{"compound": "regular Si-Si bond with added H and OH near the interface of SiO2 on Si(001) (model 3)", "system": "z = 1.6 Å into Si, with z = 0 at interface 1", "method": "HISS", "remark": "one site in one model; a lower structure may be missing; its rebonding leaves an atom further out short of a bond; its depth differs with its charge; not checked against measurements", "binding energy (positive if bound) relative to a free H atom and a free OH radical (charge +1 before and after) [eV]": 6.26}
{"compound": "O vacancy with added H and OH near the interface of nitrided SiO2 on the polar faces of 4H-SiC", "system": "interface 1, 4H-SiC(0001) (Si face) against nitrided a-SiO2, site 0.9 Å into the SiO2", "method": "HISS", "remark": "one site in one model; a lower structure may be missing; its rebonding leaves an atom further out short of a bond; the defect moves or rebonds away from this site; not checked against measurements", "binding energy (positive if bound) relative to a free H atom and a free OH radical (charge +1 before and after) [eV]": 7.00}